Computed values

| formula | symmetry | method | result |
|---|---|---|---|
| Pt₉Pd₂Au | P4/mmm | GGA-PBEsol | density of electronic states g(E) within roughly 0.4 eV on either side of the Fermi level 1.470 states/eV per atom |
| TiCoGe₂ | P4/nmm | PET-OMat-S (machine-learned potential) | B0 121 GPa |